DFT results

Crystal; System; Theory; Result
monoclinic ZrO2; v_O–Cl_O complex, charge -2, spin 1/2, on the O site with 4 Zr at a mean 2.21 Å and the O site with 3 Zr at a mean 2.09 Å, about C1 symmetry, nucleus: Zr with 5 O at 2.13 to 2.45 Å and 1 Cl at 2.41 Å, 3.19 Å from the atom with the most spin; DD-PBE0 on HSE06 geometries; net spin on the atom (in its Voronoi cell) 0.205 electrons
gas-phase abstraction Ti(N(CH3)2)4 + CH3 → Ti(CH3NCH2)(N(CH3)2)3 + CH4; -; ωB97X-D3(BJ); "reaction entropy at 298 K and 1 bar 7.7 J/(mol K); zero-point contribution to the reaction enthalpy 5.3 kJ/mol"